Na2H2Te (C2/c) by mBJ (remark: doubtful) => electron effective mass 0.44 m0
Sc4PAsBi2 (P2/m), ε_biax = -3% in the (010) plane by OFR2 => V/N 22 A^3/atom
Ge3Se2S (Amm2), ε_biax = -0.8% in the (001) plane by rev-vdW-DF2 => V/N 23 A^3/atom
MgTiAu4 (Cmmm) by MS-PBEl => average DOS within approximately ±0.2 eV of the Fermi level 0.339 states/eV per atom
In3AsSb2 (P-3m1), P-3m1 site ordering, fraction of unlike pairs = 33% by PBEsol => V/N 26 A^3/atom
BaAg2IrF8 (P2/m) by SevenNet-0 (machine-learned potential) (remark: without LO-TO splitting) => maximum zone-center phonon frequency (no LO-TO splitting) 528 1/cm
RhCuAl2 (P4/mmm) by HSEsol => average DOS within approximately ±0.2 eV of the Fermi level 0.209 states/eV per atom, mean carrier speed at the Fermi energy 9.765 10⁵ m/s
SrCaNI (R-3m) by PET-OMat-S (machine-learned potential) => bulk modulus B 45 GPa
Ge2Cu3ZnO6 (P4mm), in the unit cell of Ge2Sn3ZnO6 by HSE06 (remark: doubtful) => net magnetization 0.2 μB per atom
Y3RhAgPdGa3 (P-6), uniaxially strained by +1.5% along [11-20] by r2SCAN+D3(BJ) => V/N 20 A^3/atom
Fe14CoGa (Cmmm) by optPBE-vdW => average DOS within approximately ±0.4 eV of the Fermi level 0.913 states/eV per atom, near-E_F spin polarization 6.77 %, largest local magnetic moment (spin contribution) 2.246 Bohr magnetons
C6H2B2Cl2Se4 (P-1), ε_biax = -3% in the (001) plane by DD-r2SCANH => calculated min. direct gap 4.951 eV